Simulation summary

4H-carborundum, Cl-P pair (Cl_C–P_C), 4H polytype, charge 0, on the C site with 4 Si at 1.88 to 1.90 Å and the C site with 4 Si at 1.89 Å, atom: Cl with 4 Si at 2.18 to 2.70 Å, part of the defect by HSE06 ΔSCF on r2SCAN geometries (remark: such values missed their lab check, which had only other elements) → Cl 2p core-level shift with respect to Cl_C in the +3 charge state -2.18 eV
wurtzite GaN (space group P63mc), B on Ga's site next to Fe on Ga's site, charge 0, C1 symmetry, local vibrational mode: the 2nd highest of 7 by RPBE at r2SCAN's lattice (remark: may lie within the host's longitudinal optical band) → harmonic frequency 751 1/cm
Si-Si bond cleavage in SiF3-SiH2SiH3 (a cluster model of silicon) by HF in aqueous solution, 3 further explicit waters, etchant at 1 mol/L, associative path by ωB97M-V/SMD//B3LYP-D4 (remark: this method missed its lab check) → G(reactant complex) − G(separated reactants) at 25 °C 20.4 kJ mol⁻¹, free energy of activation from the separated reactants to the first transition state at 25 °C (Si–F bond formation with 2 hydrogen transfers) 23.8 kJ mol⁻¹, Gibbs free energy change for forming the intermediate adduct from the separated reactants at 25 °C 2.4 kJ mol⁻¹, relative Gibbs free energy of transition state 2 at 25 °C (Si–Si bond cleavage and H transfer, separated reactants taken as zero) 92.3 kJ mol⁻¹, free energy of the product complex with respect to the isolated reactants at 25 °C -105.7 kJ mol⁻¹
β-Si3N4(0001) at surface densities of 6.0 F nm⁻² and 6.0 NH nm⁻², etch step (*N)SiF3 + H(g) → *N• + SiHF3(g) (H• breaking the last Si-N back bond, from the Si side; once the site has reacted with 2 HF), 1.50 nm² cell by rev-vdW-DF2//r2SCAN+rVV10 (remark: r2SCAN+rVV10 missed its lab check on barriers; a lower path may exist; semilocal DFT tends to lower or remove radicals' barriers) → energy barrier from the adsorbed reactants to the transition state 0.52 eV, E_TS (relative to separated reactants) 0.45 eV, reverse activation barrier with respect to the adsorbed final state 0.38 eV, effective barrier (largest energy rise from an earlier to a later state along the pathway, including desorption) 0.52 eV